aqueous reaction Si(NH$_2$)F$_2$-NH$_2$ + HF + H$_3$O⁺ (Si–N cleavage, silicon nitride cluster model), 3 extra explicit H2O, [preassociated etchant] = 1 M, associative alternative to the lowest-energy path found by ωB97M-V/C-PCM//B3LYP-D4 (remark: this method missed its lab check; rough, as a constrained structure stands in for a saddle; ωB97M-V's Si-N barriers are far below those from measured etch rates) => free energy of activation ΔG$_{act}$ (25 °C, max. rise from reactants or any prior minimum) 84.7 kJ/mol
W (110), bare, reaction HfI4 → HfI4* (between the inhibitors) at a full inhibitor layer of pyridine (bound by pyridine → C5H4N* + ½ H2; 4.7 per nm²), less one molecule per cell,, 1.48 nm² surface unit cell by optB88-vdW//r2SCAN+rVV10 (remark: not checked against measurements; the inhibitors move aside, over an unknown barrier) => adsorbed-product state energy with respect to the isolated reactants -1.37 eV
Si(100)-(2×1):H with one H on each dimer atom, etch step H2O2(g) → H2O (near the surface, with no covalent bond to it) + O (on its neighbour Si and a further Si), with the surface's Si-Si parted (the first reaction of H2O2 near the Si-Si back bond of (*Ge)(*Si)(*SiH)SiH; Ge in place of one of the site's Si neighbours), surface unit cell of 1.18 nm² by rev-vdW-DF2//r2SCAN+rVV10 (remark: not checked against measurements) => adsorption energy E$_{ads}$ prior to reaction, with negative values for exothermic adsorption -0.26 eV, E(product) − E(separated reactants) -4.64 eV
gas-phase dissociation ZrCl3(NMe2) → ZrCl3 + NMe2 by PBE0-D3(BJ)//ωB97X-D3(BJ) (remark: not checked against measurements) => bond strength (BDE, 0 K) 3.76 eV
α-alumina, defect pair of Si incorporated on the Al sublattice and H at an interstitial site (Si$_{\mathrm{Al}}$–H$_{\mathrm{i}}$), charge state 0, C1 symmetry by RPBE at r2SCAN's lattice (remark: the structure may be metastable in r2SCAN) => silicon–hydrogen bond distance in the defect center 1.412 angstrom
SiO$_2$/Si(001) stack, O dangling bond (backed by one Si) with Cl in place of the O (charge 0; 4.0 Å into the amorphous SiO2 from the interface; nearest its centre are Cl at 0.0 Å, Si at 2.0 Å and O at 2.9 Å) in a stack by PBEsol on HSE06 geometries (remark: atoms' shifts narrowly missed their lab check; one small model of the interface) => mean initial-state O 1s core-electron binding energy shift (ΔCEBE) induced by the defect on 2 atoms lying 3.6 Å from its centre 0.10 eV, defect-induced initial-state Si 2p binding-energy shift for one atom 3.6 Å from the defect center (lower-valued of 2 site types at that distance) -0.12 eV, defect-induced ΔE$_B$(Si 2p) (initial state, averaged over 2 atoms 3.6 Å from the defect center, higher of 2 distinct values there) -0.03 eV, mean initial-state Si 2p core-electron binding energy shift (ΔCEBE) induced by the defect on 2 atoms lying 3.9 Å from its centre 0.10 eV, initial-state O 1s XPS shift produced by the defect at a single atomic site 3.9 Å from its center -0.06 eV
reaction 3 Rh(CH2CHCH2)3(g) + 4 SiH4(g) → Rh3Si4(s) + 9 CH3CHCH2(g) + 7/2 H2(g) by optB88-vdW//rev-vdW-DF2 (remark: this method missed its lab check, putting depositions too far uphill) => ΔE$_{el}$ for the reaction -10.91 eV, Gibbs reaction energy at 200 °C, all gases at 1 bar each -14.88 eV, Gibbs reaction energy at 300 °C, all gases at 1 bar each -15.79 eV, Gibbs reaction energy at 400 °C, all gases at 1 bar each -16.69 eV
SiH4 adsorbed on Si-terminated CoSi2(111) precovered with 6.3 CH2CHCH2 per nm², 1.12 nm² cell by rev-vdW-DF2 (remark: the surface itself rearranges; the search may have missed a lower arrangement of the layer) => r(Si–H) within the adsorbate 1.49 angstrom